Simulation summary

SnZnSb2 in I-42d
functional: DFT-HSE06
calculated band-gap energy: 0.5 eV
expt.: band gap 0.4 eV (chalcopyrite)

CuTiZr, slab cut parallel to the (110) plane, ~9 Å thick, outermost Cu replaced by Ag
functional: DFT-PBEsol
vacuum work function: 4.1 eV

AgNbTaS4, neutral Ta monovacancy (VTa) in a sheet, supercell size: 28 atoms
functional: HSE12s+SOC
density of states N(E) averaged over approximately EF ± 0.4 eV: 0.378 states/eV per atom

BiInS2, slab cut parallel to the (100) plane, thickness ≈ 12 Å, indices referred to the ordered cell, Te substituted for the outermost S
functional: DFT-HSE06
remark: doubtful
vacuum work function: 4.4 eV

SnCd4Se5 in I4/mmm
functional: DFT-r2SCAN
a: 4.072 Å
lattice constant c: 28.66 Å
D_calc: 6.731 g/cm3
⟨dNN⟩: 2.828 Å
minimum interatomic distance: 2.808 Å

Fe2Co in I4/mmm, (110) surface, 7.9 Å film
functional: HSE12s
calculated band-gap energy: 0.0 eV

LaPdGe2Si in I4mm, (100) surface, 6.7 Å film
functional: HSE12s
calculated band-gap energy: 0.0 eV

Pt5SiBi in P4/mmm, neutral Bi-on-Pt antisite (11-fold site), 28-atom cell
functional: rMS-RPBEl
density of states N(E) averaged over approximately EF ± 0.4 eV: 0.444 states/eV per atom

MnCrAs in P4/nmm
functional: optB86b-vdW
density of states N(E) averaged over approximately EF ± 0.4 eV: 0.938 states/eV per atom
highest spin moment of any atom: 2.609 μ_B
expt.: MnCrAs (Cu2Sb type, P4/nmm): ordered moment 3.14 μB (for Mn, M(II) site, mainly Mn)

BiRh3Mg3 in R-3m, neutral Bi monovacancy (VBi), supercell size: 28 atoms
functional: DFT-r2SCAN
density of states N(E) averaged over approximately EF ± 0.4 eV: 0.289 states/eV per atom

MnPd6Ni in P4/mmm, Co substituting for Ni, 1 in 4
functional: DFT-PBEsol
density of states N(E) averaged over approximately EF ± 0.4 eV: 1.263 states/eV per atom
degree of spin polarisation around EF: -22.44 %
total spin magnetic moment of the cell: 25.65 μ_B
highest spin moment of any atom: 3.914 μ_B

Pb4MgS4Se (010) surface in C2/m, thickness t = 8.2 Å
functional: DFT-r2SCAN
γ_surf: 0.3 J m-2

Co4YNaO8 in F-43m, neutral Y antisite on the Co site (YCo), supercell size: 28 atoms
functional: DFT-PBEsol
remark: doubtful: a reported test of magnetic order or of stability may not show what is said of it
calculated E_gap (HOMO-LUMO): 0.181 eV

Ca2BaP2 (10-11) surface in P-3m1, thickness t = 7.2 Å
functional: vdW-DF2
E_vac − E_VBM: 3.7 eV

Pb2STe in C2/m, (001) surface, 7.2 Å film
functional: PET-MAD-S 1.6 (machine-learned potential)
γ_surf: 0.4 J m-2

MnTe2 in P-3m1, Fe on the Mn site (FeMn), 1 of 9 replaced
functional: SCAN+rVV10
density of states N(E) averaged over approximately EF ± 0.4 eV: 0.425 states/eV per atom
degree of spin polarisation around EF: 39.50 %
total spin magnetic moment of the cell: 25.57 μ_B
highest spin moment of any atom: 3.751 μ_B

PdSmP in P63/mmc
functional: DFT-HSE06
density of states N(E) averaged over approximately EF ± 0.2 eV: 0.967 states/eV per atom
degree of spin polarisation around EF: 90.34 %
highest spin moment of any atom: 5.194 μ_B

CrU2N3 (010) surface in Immm, thickness t = 3.7 Å
functional: DFT (LDA)
γ_surf: 2.6 J m-2

NbZr4C4, slab cut parallel to the (001) plane, thickness ≈ 9 Å, indices referred to the ordered cell, Ge substituted for the outermost C
functional: DFT-PBEsol
vacuum work function: 4.5 eV

CoTeS2 in R-3m, neutral Co monovacancy (VCo), supercell size: 28 atoms
functional: DFT (LDA)
density of states N(E) averaged over approximately EF ± 0.4 eV: 0.590 states/eV per atom

GeSi5 in C2
functional: DFT (LDA)
calculated max. energy gap near EF: 0.380 eV
calculated E_gap (HOMO-LUMO): 0.380 eV

AuSc4SeS2 in P2/m, neutral Se monovacancy (VSe), 32-site supercell, all Δμ = 0 relative to the elemental phases
functional: DFT-HSE06
remark: doubtful: it includes the strain energy of another functional's geometry
defect formation enthalpy ΔHf: 3.8 eV

SnHfS3Se in P-1, Br on the Se site (BrSe), 1 of 4 replaced
functional: optB86b-vdW
remark: doubtful: it includes the strain energy of another functional's geometry
energy of substitution: -0.4 eV

AuAg3Se2 in R32
functional: DFT-PBEsol
remark: without LO-TO splitting
highest optical phonon frequency at Γ: 200 cm-1

ZnNiPt2Sc4 in R-3m, Ta on the Sc site (TaSc) (14-fold site), 1 of 16 replaced
functional: DFT-r2SCAN
energy of substitution: 1.5 eV

CoFe4Ge2 in R-3m, neutral Ge monovacancy (VGe), supercell size: 28 atoms
functional: r2SCAN+rVV10
density of states N(E) averaged over approximately EF ± 0.4 eV: 0.671 states/eV per atom
degree of spin polarisation around EF: -44.29 %
highest spin moment of any atom: 2.885 μ_B

AlPtMo3Nb3 in R3, neutral Pt monovacancy (VPt), supercell size: 32 atoms
functional: DFT-HSE06
density of states N(E) averaged over approximately EF ± 0.4 eV: 0.779 states/eV per atom

TaHf2TiSe8 in P2/m, Bi on the Hf site (BiHf) (site 1 of 2), 1 of 4 replaced
functional: PET-OMat-S (machine-learned potential)
remark: doubtful: it includes the strain energy of another functional's geometry
energy of substitution: 4.2 eV

CrScAs2 (11-20) surface in R-3m, thickness t = 7.5 Å
functional: DFT-HSE06
magnetic moment per atom: 0.9 μB per atom

BiTlNaCs in R3m, Sn on the Bi site (SnBi), 1 of 8 replaced
functional: DFT-PBEsol
remark: doubtful: the moment doesn't fit the electron count, so bands are partly filled on this k-mesh
total spin magnetic moment of the cell: 0.778 μ_B
highest spin moment of any atom: 0.149 μ_B

LiNaSiH6 in P312, neutral H monovacancy (VH), supercell size: 72 atoms
functional: DFT-PBEsol
calculated max. energy gap near EF: 1.958 eV
calculated E_gap (HOMO-LUMO): 0.000 eV

Fe5Si in P-3m1, (11-20) surface, 7.9 Å film
functional: HSE12s
remark: doubtful: it includes the strain energy of another functional's geometry
γ_surf: 1.7 J m-2